DFT results

crystal	symmetry	system	functional	remark	result
B at the Ir/β-Si3N4 coincidence phase boundary, (111) plane of Ir against (0001) plane of β-Si3N4	-	1 solute per 1.60 nm², 25:3 surface unit cell match, twist angle 30°, Si3N4 strain 3.2% and 3.2%	r2SCAN meta-GGA	this method missed its lab check; an idealized interface, with no sites tried inside the Si3N4; the fracture surfaces are metastable; may not be fully relaxed; includes a transfer of charge that parted faces wouldn't have	solute-induced change in the work of separation per solute atom in the Rice-Wang model, solute on the Si3N4 side after fracture (negative = embrittling) 1.46 eV; solute-induced change in the work of separation per unit area, with the solute left on the Si3N4 fracture surface 0.15 J/m^2
Zn in place of one Ru atom 3.9 Å below the stepped Ru(10-15) surface	-	-	rev-vdW-DF2	this method missed its lab check on pure metals	substitution energy of Zn for Ru relative to bulk Zn and bulk Ru 0.43 eV
amorphous SiO2 with 4.1 OH per nm²	-	reaction O-SiHCl2* + H2O → O-SiHCl(OH)* + HCl (co-reactant's ligand exchange; following O-H* + SiHCl3 → O-SiHCl2* + HCl; the grafted Si is bonded to one O of the surface), 1.45 nm² cell	r2SCAN+rVV10	this method missed its lab check on barriers; one patch of a glass that a learned potential made	activation barrier relative to the adsorbed state 0.54 eV; transition-state energy relative to the separated reactants -0.02 eV; reverse barrier from the adsorbed products 0.61 eV; overall activation energy, largest rise from any state to a later one, with desorption included 0.54 eV
amorphous Ga-Zn oxide (Ga:Zn = 1:5)	-	O atom (neighbours Ga at 1.98 Å (which has 5 O), Zn at 1.99 Å (4 O), Zn at 2.03 Å (5 O), Zn at 2.04 Å (5 O); 2.45 Å from the defect) at interstitial H (charge 0; as H on metal; nearest metals Zn at 1.7 Å, Zn at 1.8 Å, Zn at 3.0 Å, Zn at 3.1 Å and Zn at 3.3 Å)	r2SCAN meta-GGA	a learned potential made the glass; this form is never the stable one in HSE06	¹⁷O isotropic hfcc -25.9 MHz; principal ¹⁷O hyperfine coupling constant of smallest magnitude -7.7 MHz; intermediate-magnitude principal component of the oxygen-17 hyperfine interaction -7.7 MHz; largest-magnitude principal component of the oxygen-17 hyperfine interaction -62.2 MHz
O vacancy near the amorphous Al2O3/amorphous InGaZn4O7 interface	-	2.6 Å into the amorphous InGaZn4O7 from interface 2, total charge +1, reaction: H in the O vacancy → the vacancy + H on a nearby anion	HISS	one path at one site in one model; the products have a lower arrangement; not checked against measurements	reverse activation energy 0.40 eV; reaction energy (negative = exothermic) 1.21 eV
non-crystalline In2O3	-	O atom (bonded to 4 In; 3.25 Å from the defect) at an O vacancy (charge 0; the missing O was bonded to 3 In; nearest metals In at 1.9 Å, In at 2.4 Å, In at 3.1 Å, In at 3.7 Å and In at 3.8 Å)	r2SCAN meta-GGA	not checked against measurements; a learned potential made the glass; the structure isn't a minimum in HSE06; it may ionize in a larger cell; includes a lasting rearrangement of the glass; with the core hole its sign may differ	initial-state ΔBE(O 1s) vs. the O mean in the defect-free film 0.36 eV; initial-state ΔBE(O 1s) vs. the same atom without the defect -0.21 eV
Al2O3	-	recoiling Al atom, corundum structure, bonded to 6 O, 190-atom cell at 0 K, kicked about 3° off [10-10], 37° from pointing at a bonded neighbour, on a line that passes 0.6 Å from the Al atom 2.7 Å ahead, one trajectory after a recoil of 88.7 eV	PBEsol on r2SCAN geometries	not checked against measurements	stored defect energy after relaxation 7.68 eV
rearranged form of fluorinated β-Ga2O3(010), with terminal F and bridging F, after replacing 2.9 O per nm² by 2 F each	-	reaction O(surface) + F2(g) → 2 F(surface) + 1/2 O2(g), surface unit cell of 1.37 nm²	rev-vdW-DF2//r2SCAN+rVV10	not checked against measurements; a rebuilt layer, which a real surface needn't reach	cumulative average reaction energy up to this coverage, starting from zero -3.86 eV
single P-for-Al substitution 2.1 Å under the mixed Al–Ni termination of NiAl(110)	-	-	rev-vdW-DF2	this method missed its lab check on pure metals	E_subst for P replacing Al, with μ(P) = E(PH3, gas) − (3/2)E(H2, gas) and μ(Al) = E(solid Al) per atom 0.49 eV; energy of segregation from the corresponding site 4.2 Å deep to this site (negative if favorable) -0.36 eV
single Na atom adsorbed on a suspended h-BN monolayer	-	-	HSE06 hybrid DFT	lacks dispersion, which matters here; such sites, shapes and spins missed their lab check	Na–N bond length to the nearest neighbor (q = 0) 4.31 Å; net Bader charge of Na in the 0 charge state 0.05 e
gas-phase reaction ZnMe(hfac) → ZnMe + hfac	-	hfac: hexafluoroacetylacetonato	a collision-limit estimate on r2SCAN-D4//PBE0-D3(BJ)	not checked against measurements	maximum possible log10 k∞ at 200 °C, k∞ in s⁻¹ -27.8; maximum possible log10 k∞ at 300 °C, k∞ in s⁻¹ -19.5; maximum possible log10 k∞ at 400 °C, k∞ in s⁻¹ -13.7
the reaction CH2CHCHO* → CH2CHCO* + H* on Rh(111)	-	-	harmonic transition-state theory on rev-vdW-DF2	this method missed its lab check on barriers	base-10 logarithm of the forward reaction rate constant in s⁻¹ at 200 °C 11.3; base-10 logarithm of the forward reaction rate constant in s⁻¹ at 300 °C 11.7; base-10 logarithm of the forward reaction rate constant in s⁻¹ at 400 °C 11.9; base-10 logarithm of the per-site reverse rate constant in s⁻¹ at 300 °C and unit coverages 8.1; common logarithm of the reaction probability per molecule striking the surface from the gas at 300 °C 0.0
N vacancy near the Si3N4/GaN interface, polar faces of GaN	-	GaN(0001)/a-Si3N4, Ga face, interface 1, 5.5 Å into a-Si3N4, site coordinated by 3 Si	r2SCAN meta-GGA	one site in one model; a metastable level in HSE06; includes a wider rearrangement of the stack; the defect moves or rebonds away from this site; not converged with the cell's size; the same calculation in HSE06 missed its lab check	Fermi level position above the GaN VBM where the stable charge state changes between 0 and -1 1.28 eV
a (110) superlattice of rutile TiO2 and ZrO2	-	2 and 2 cation planes in turn, stress-free, space group P-1, the ideal rutile cell's axes a ≤ b	r2SCAN+rVV10	this method missed its lab check; undoped rutile TiO2 comes out much too soft	soft-mode frequency (E ∥ a) 180 cm-1; polar soft-mode frequency ω_SM along b 180 cm-1; frequency of the c-polarised soft phonon 82 cm-1; ratio of the soft-mode dielectric strength to the ionic permittivity along a 0.46; soft-mode fraction of the ionic dielectric constant along b 0.48; relative weight of the soft mode in the phonon part of the permittivity (E ∥ c) 0.28
cobalt-doped Hf0.5Zr0.5O2 in the polar Pca2_1 phase, Co on 6.25% of cation sites with compensating V_O on 3.12% of O sites	-	zero pressure, single Hf15Zr15Co2O62 SQS realization, uniform (no nucleation or domain walls) switching through the tetragonal phase	r2SCAN meta-GGA	not checked against measurements; the tetragonal structure is distorted	energy barrier to polarisation reversal, ΔE_b 35.5 meV per formula unit; energy difference between the reversed and initial states at fixed dopant positions 4.5 meV per formula unit; c-axis spontaneous polarization, half the polarization change on switching 44.4 μC cm⁻²
Ru(Me-amd)2(CO)2 adsorbed on Al-terminated RuAl(100)	-	Me-amd: N,N'-dimethylacetamidinate	r2SCAN+rVV10//rev-vdW-DF2	the same calculation in rev-vdW-DF2 missed its lab check on binding energies	harmonic free energy of adsorption at 10 Pa and 200 °C -0.47 eV; harmonic free energy of adsorption at 10 Pa and 300 °C -0.09 eV; harmonic free energy of adsorption at 10 Pa and 400 °C 0.28 eV
a-GaZnO (Ga:Zn = 5:1)	-	O atom (bonded to 3 Ga at 1.91 to 1.99 Å), defect-free, melt-quenched sample 2	LAK on r2SCAN geometries	such values missed their lab check; a learned potential made the glass	nuclear quadrupole coupling constant C_Q of ¹⁷O 4.75 MHz
amorphous multicomponent oxide with In, Ga and Zn cations in a mole ratio of 2:1:1	-	Zn atom (bonded to 4 O; 2.62 Å from the defect) at interstitial H (charge -1; as a hydroxyl; nearest metals In at 2.4 Å, In at 2.6 Å, Zn at 2.6 Å, In at 2.6 Å and In at 3.3 Å)	r2SCAN meta-GGA	such values missed their lab check; a learned potential made the glass; it may ionize in a larger cell; metals trap two of the electrons, and in HSE06 such forms are almost never as stable as charge +1; the sign means little, as η is near 1	⁶⁷Zn quadrupolar coupling constant C_Q -16.9 MHz; asymmetry η_Q of the quadrupole coupling tensor 0.90
wurtzite GaN	P63mc	Cd on Ga's site next to a vacancy of N, net spin 0 μB at charge +2 and 1 μB at charge +1	r2SCAN + one-dimensional multiphonon theory with HSE06 coupling	one charge is never the lowest (negative U); other routes probably dominate; such values missed their lab check badly, and real capture can be far faster	direct non-radiative multiphonon capture cross-section for electrons at 300 K, defect initially in charge state +2 4.2e-19 cm²; σ_p (direct multiphonon, 300 K, q = +1) 1.1e-21 cm²
glassy Hf2Si2O5N2	-	reaction Hf-N + NH3 → Hf-NH2 + H-N of one molecule with one Hf-N bond, r(Hf–N) = 2.06 Å, one bond selected for low E_TS, attacked Hf CN = 3 (O) + 2 (N), leaving N CN = 4 (Hf), θ(Hf–N–Hf) = 94°/103°/136° to this bond	transition-state theory on r2SCAN+rVV10	not checked against measurements; a learned potential made the glass; other bonds change too; may be several orders of magnitude too high; the search is unsure in glasses with a metal; the attacked bond doesn't fully break; no tunnelling or back reaction	log₁₀ k (k in s⁻¹, from the reactant complex, 25 °C) -9.4; base-10 logarithm of the per-bond reaction rate in s⁻¹ under equilibrium with the gas phase (p = 1 bar, T = 25 °C) -9.4
heavily doped InGaZnO4 (R3m) in which 3.1×10²¹ silicon atoms per cm³ replace 25% of the gallium atoms	-	Ga/Zn layer-ordered crystal, periodic neutral dopants, pristine r2SCAN cell, no SOC	HSE06 on r2SCAN geometries	not checked against measurements; the Fermi level is uncertain	Fermi level relative to the conduction band minimum 2.002 eV
gas-phase dissociative ionization e⁻ + TeMe(NCO) → Te(NCO)⁺ + CH3 + 2 e⁻	-	-	CCSD(T)//ωB97X-D3(BJ)	not checked against measurements	thermochemical threshold E_th(0 K) 10.97 eV
reaction N(CH3)2* → CH3NCH2* + H* on Si-terminated tetragonal MoSi2(112) precovered with 1.6 N(CH3)2 per nm²	-	1.24 nm² surface supercell	harmonic transition-state theory on optB88-vdW//rev-vdW-DF2	the same calculation in rev-vdW-DF2 missed its lab check on clean surfaces' barriers	base-10 logarithm of the forward reaction rate constant in s⁻¹ at 200 °C 1.3; base-10 logarithm of the forward reaction rate constant in s⁻¹ at 300 °C 3.3; base-10 logarithm of the forward reaction rate constant in s⁻¹ at 400 °C 4.7; base-10 logarithm of the per-site reverse rate constant in s⁻¹ at 300 °C and unit coverages 6.2
amorphous HfOF2	-	reaction Hf* + 4 F* + 4 Al(CH3)3(g) → Hf vacancy + Hf(CH3)4(g) + 4 AlF(CH3)2(g) at a top Hf atom (originally bonded to 6 F), 1.39 nm² cell	HSE06-D3(BJ)//r2SCAN+rVV10	r2SCAN+rVV10 missed its lab check on which materials etch; one site of one small amorphous model	overall reaction energy per removed atom 3.73 eV
glassy InGaZnO4	-	reaction Zn-O + HF → Zn-F + H-O of one molecule with one Zn-O bond, at one 1.99 Å bond picked for a low product, with the attacked Zn bonded to 4 O, and the leaving O to 1 Ga, 1 Zn and 1 In at angles of 100° and 116° to the bond	PBE0-D3(BJ) on r2SCAN+rVV10 geometries	a learned potential made the glass	theoretical E_g(Γ) before the molecule arrives 3.42 eV
orthorhombic HfO2 (space group Pbca, antipolar)	-	in-plane lattice fixed to the polar phase's (011) plane at -1% biaxial strain, most stable orientation of this phase	DFT (PBEsol)	not checked against measurements	min(a_pc, b_pc, c_pc) 4.992 Å; b_pc (a_pc ≤ b_pc ≤ c_pc) 5.041 Å; max(a_pc, b_pc, c_pc) 5.176 Å
C vacancy near the interface of SiO2 on 4H-SiC(11-20)	-	0.8 Å into the 4H-SiC from interface 2, at a site bonded to 1 O + 3 Si	HSE06 hybrid DFT	one site in one model; a charge may be bound only by the small cell; this method missed its lab check	isotropic part of the 29Si hyperfine tensor at the atom with the largest spin, charge state -3 -123.1 MHz
the gas-phase dissociative ionization e⁻ + RuCl(CO)3 → Ru(CO)3 + Cl⁺ + 2 e⁻	-	-	ωB97M-V//ωB97X-D3(BJ)	not checked against measurements	thermochemical threshold E_th(0 K) 16.65 eV
clean (111) surface of aluminum with adsorbed N,N-dimethyltrimethylsilylamine	-	molecular adsorption, coverage 0.91 nm⁻²	r2SCAN+rVV10	-	E_def(surface) 0.42 eV; deformation energy of the adsorbate 0.29 eV; interaction energy between the distorted adsorbate and distorted surface -1.33 eV; non-local van der Waals contribution to the adsorption energy -0.44 eV
a 3-atom Al cluster on Ti(0001)	-	lowest form found, unreacted with the surface	RPBE	the same calculation in r2SCAN+rVV10 missed its lab check; the slab's magnetism may be an artefact	cluster binding energy per atom vs. separated adatoms on the surface (positive = bound) 0.18 eV; energy to remove one atom from the cluster as an isolated adatom 0.36 eV; excess energy per atom relative to the bulk metal -0.28 eV; E_bind per atom, free-atom reference (positive = stable) 3.43 eV
loss of one F atom from adsorbed Al(CH3)F to the Mo(110) surface, leaving Al(CH3)* and F*	-	-	r2SCAN+rVV10//rev-vdW-DF2	the same calculation in rev-vdW-DF2 missed its lab check	forward barrier E_a,fwd, referenced to the adsorbed reactant 0.45 eV
diamond cubic Si	Fd-3m, no. 227	O-In pair (O_i–In_Si), charge state +1	r2SCAN meta-GGA	such values missed their lab check; one k-point can split like atoms by about 0.3 eV; the frozen core may make Si's shifts 10 to 20% too large	Si 2p core-electron binding energy shift ΔCEBE referenced to defect-free bulk (initial-state model, mean of 2 atoms at a distance of 3.7 Å from the defect centre) 0.08 eV; Si 2p core-electron binding energy shift ΔCEBE referenced to defect-free bulk (initial-state model, mean of 2 atoms at a distance of 4.1 Å from the defect centre) 0.37 eV; Si 2p core-electron binding energy shift ΔCEBE referenced to defect-free bulk (initial-state model, mean of 2 atoms at a distance of 4.6 Å from the defect centre) 0.19 eV; Si 2p initial-state CLS (binding-energy scale, perfect-crystal reference) of one atom at a distance of 4.7 Å from the defect centre 0.27 eV; Si 2p initial-state CLS (binding-energy scale, perfect-crystal reference) of one atom at a distance of 4.9 Å from the defect centre 0.51 eV; Si 2p core-electron binding energy shift ΔCEBE referenced to defect-free bulk (initial-state model, mean of 2 atoms at a distance of 5.2 Å from the defect centre) 0.39 eV